Calculated properties

Compound & Symmetry & Functional & Result \\
\hline
Na2Ag2Br5 & Ima2 & r2SCAN+rVV10 & density of states at the Fermi energy 0.36 per eV per atom \\
K2CaPaSe4 & P2/m & r2SCAN+rVV10 & formation energy -1.83 eV/atom \\
AgBi(CO3)2 & C2/c & r2SCAN & electron DOS mass mde 2.6 m0; conduction band effective density of states Nc at 300 K 1.1e+20 cm⁻³; energy separation between the two lowest conduction bands 0.87 eV; hole mass 3.8 m0; hole density-of-states effective mass 8.6 m0; 300 K effective density of valence-band states NV 6.4e+20 cm⁻³ \\
Zr3Ni2Pd2Sb4 & Pm & HSE06 & calculated band-gap energy 0.00 eV \\